Computed values

pristine Ru(0001), ordered monolayer of the carboxylic acid C9H18O2 (R-COOH → RCOO* + ½ H2, R = octyl), surface density 4.54 molecules per nm², 2 in each cell / BEEF-vdW on rev-vdW-DF2 geometries (remark: this kind of calculation missed its lab check; such changes were mostly too negative) / work function shift ΔΦ on coating -1.33 eV
Al2O3(0001) (α phase, clean surface), ordered monolayer of the thiol C6H5F9S (R-SH → RS* + H*, R = 1H,1H,2H,2H-perfluorohexyl, H* on a surface anion), surface density 3.41 molecules per nm², 2 in each cell / optB88-vdW on rev-vdW-DF2 geometries (remark: this kind of calculation missed its lab check; such changes were mostly too negative) / work function shift relative to the uncoated surface, from the vacuum potential step in the absence of band bending 1.14 eV